Calculated properties

We ran SG4 on Ge<sub>2</sub>Sn<sub>3</sub> in R3m and found that its calculated band gap is 0.00 eV. We ran DFT (PBEsol) on Zr<sub>2</sub>TiPt in P4/mmm and found that its density of states within about 0.2 eV of the Fermi energy is 0.951 states/eV per atom, its mean Fermi velocity ⟨v<sub>F</sub>⟩ is 3.292 10⁵ m/s, its Hill shear modulus is 53.62 GPa, its E<sub>Hill</sub> is 142.8 GPa, its single-crystal elastic constant C11 is 201.0 GPa and its single-crystal elastic constant C12 is 126.8 GPa. We ran hybrid DFT (HSE06) on K<sub>2</sub>BaMnBr<sub>6</sub> in P-3m1 and found that its magnetic moment per atom is 0.50 Bohr magnetons per atom. We ran PBEsol+SOC on AgInTe2 in R3m (remark: doubtful: it includes the strain energy of another functional's geometry) and found that its ΔH<sub>f</sub> is -0.16 eV per atom. In experiments on AgInTe2 (I-42d), the formation enthalpy is -123 kJ/mol. When SnCoGe in F-43m is calculated with RPA@r2SCAN, the ΔH<sub>f</sub> is 0.01 eV per atom. When Mo2PtCu in Pmm2 is calculated with EAM (force field), the Hill shear modulus is 20.04 GPa, the E<sub>Hill</sub> is 57.13 GPa, the Hill-averaged Poisson ratio is 0.426, the longitudinal wave speed c<sub>L</sub> in a polycrystal is 3.539 km/s, the transverse wave speed c<sub>T</sub> in a polycrystalline solid is 1.273 km/s and the θ<sub>D</sub> from the mean sound velocity is 174.1 K. We ran hybrid DFT (HSE06) on MoPt<sub>2</sub>Se<sub>4</sub>Te<sub>2</sub> in C2/m and found that its density of states within about 0.2 eV of the Fermi energy is 0.222 states/eV per atom, its spin polarization near E<sub>F</sub> is 30.42 % and its maximum site-projected spin moment is 2.207 μ_B. We ran r2SCAN+SOC on AuCuSc<sub>2</sub>Te<sub>4</sub> in I-42m and found that its calculated band gap is 0.86 eV. We ran DFT (PBEsol) on NaCa<sub>2</sub>BiO in P4/mmm (remark: doubtful) and found that its static dielectric constant is 26.8. When NaAgZnSnS<sub>4</sub> in I-4 is calculated with MACE-MPA-0 (machine-learned potential), the ΔH<sub>f</sub> is -0.59 eV per atom. We ran r2SCAN+D3(BJ) on B<sub>7</sub>NSb<sub>6</sub> in I-4m2 and found that its density of states within about 0.4 eV of the Fermi energy is 0.058 states/eV per atom. We ran PET-OMAD-S (machine-learned potential) on Cu<sub>4</sub>SnTe<sub>4</sub> in I-42m and found that its ΔH<sub>f</sub> is 0.05 eV per atom. We ran hybrid DFT (HSE06) on Y<sub>2</sub>LaGaN in P4/mmm and found that its calculated band gap is 0.00 eV. When CaCdAgIn in F-43m is calculated with hybrid DFT (HSE06), the calculated band gap is 0.00 eV. When LuAuSi in P6<sub>3</sub>/mmc (keeping the LaAuSi lattice) is calculated with hybrid DFT (HSE06), the density of states within about 0.2 eV of the Fermi energy is 0.387 states/eV per atom. When Mg2Hg3O5 in I4/mmm is calculated with mBEEF (remark: doubtful: it includes the strain energy of another functional's geometry), the ΔH<sub>f</sub> is -1.10 eV per atom. We ran HSE06+BSE on MgZnO<sub>2</sub> in P4/mmm (-3% [110] uniaxial strain) and found that its refractive index at 589 nm including excitonic effects is 2.025. We ran DFT (PBEsol) on Sn<sub>3</sub>Ge<sub>4</sub>C in P3m1 (uniaxial ε_[0001] = +2%, ε<sub>⊥</sub> = 0) (remark: doubtful) and found that its density of states within about 0.2 eV of the Fermi energy is 0.162 states/eV per atom. When Cd<sub>4</sub>SeSPo<sub>2</sub> in I-4 is calculated with PET-MAD-S 1.6 (machine-learned potential), the transverse wave speed c<sub>T</sub> in a polycrystalline solid is 1.440 km/s and the θ<sub>D</sub> from the mean sound velocity is 151.9 K. We ran hybrid DFT (HSE06) on HgSb2Se2Cl2 in C2/m (+1.6% biaxial strain in the (001) plane) and found that its calculated band gap is 1.31 eV. We ran MS-PBEl on B19 TiAu in Pmma and found that its magnetic moment per atom is 0.54 Bohr magnetons per atom. When ZnTlAlSe<sub>3</sub>Te in P1 ((001) biaxial strain, ε = -0.5%) is calculated with B3LYP, the calculated lowest direct bandgap is 1.599 eV, the energy difference ΔE with respect to the unstrained lattice is 0.256 meV atom⁻¹ and the average of the two in-plane principal stresses (tension taken as positive) is -0.282 GPa. When SrWF<sub>6</sub> in P312 is calculated with DFT (PBEsol), the lowest zone-center optical phonon frequency (negative if imaginary) is 52.36 1/cm. When zinc-blende ZnSe in F-43m (-1.5% uniaxial strain along [111]) is calculated with PBEsol+D3, the calculated lowest direct bandgap is 1.042 eV. As measured, unstrained ZnSe (F-43m) has a band gap of 2.7 eV (bulk). When Rh<sub>2</sub>NiIn<sub>4</sub> in I4/mmm is calculated with SevenNet-0 (machine-learned potential), the average volume per atom is 18.7 Å^3/atom. We ran hybrid DFT (HSE06) on Sr<sub>3</sub>Ti<sub>2</sub>GeO<sub>9</sub> in P-3m1 and found that its theoretical density is 5.537 g/cm^3, its mean nearest-neighbour distance is 2.078 Å, its length of lattice vector a is 5.458 Å, its cell length c is 6.686 Å and its average distance from the Ge site to its 6 nearest neighbors is 1.896 Å. We ran hybrid DFT (HSE06) on WC-type NbN in P-6m2 ([11-20]–[0001] shear strain: +3.6%) and found that its lowest zone-center optical phonon frequency (negative if imaginary) is 509.3 1/cm. We ran HSE12s+SOC on TlNbO<sub>4</sub> in P2/c (remark: doubtful) and found that its orientationally averaged effective hole mass (harmonic average) is 0.931 m_e. We ran WC on YAgF<sub>4</sub> in P4/mmm and found that its lowest zone-center optical phonon frequency (negative if imaginary) is 90.61 1/cm. When Ti3ReNi2 in P4/mmm (+3% uniaxial strain along [100], other dimensions held) is calculated with DFT (r2SCAN), the lowest zone-center optical phonon frequency (negative if imaginary) is 94.16 1/cm. We ran DFT (PBEsol) on SrCaCuGa in R3m and found that its single-crystal elastic constant C13 is 13.65 GPa, its single-crystal elastic constant C33 is 23.69 GPa, its single-crystal elastic constant C44 is 6.61 GPa, its unscreened plasma energy averaged over polarisation directions is 3.645 eV, its bare in-plane plasma frequency ω<sub>p</sub>,ab is 3.737 eV and its Drude plasma frequency for light polarized along c is 3.453 eV. We ran LAK on AsSI in P3m1 (keeping the SbSI lattice) and found that its calculated lowest direct bandgap is 1.879 eV.